DFT results

r2SCAN run on vanadium chromium molybdenum nitride (VCrMo2N4) [P-3m1], superlattice, 1/1 stacking (remark: doubtful) finished: DOS within ~0.4 eV of E_F = 0.559 states/eV per atom